| Compound | Space group | Theory | Remark | Result |
|---|---|---|---|---|
| europium diselenide | I4/mmm, no. 139 | PBEsol | doubtful | density of states within about 0.2 eV of the Fermi level 1.889 states/eV per atom |
| Mg2Hf2SnO8 | C2/m | SevenNet-0 (machine-learned potential) | without LO-TO splitting | highest zone-center phonon frequency 654 cm-1 |